NiAg (P-6m2), (11-20) surface, 5.4 Å film by r2SCAN → calculated band-gap energy 0.00 eV
Ti3Te2SSe3, two-dimensional crystal by LDA → calculated band-gap energy 0.00 eV
Cu3SbSe4(100) slab (I-42m), 5.6 Å film by PBEsol → calculated band-gap energy 0.00 eV; vs experimental value: bulk Cu3SbSe4 (I-42m): band gap = 0.31 eV (298 K)
CaMnSi(100) slab (P4/nmm), 9.8 Å film by RPBE → calculated band-gap energy 0.00 eV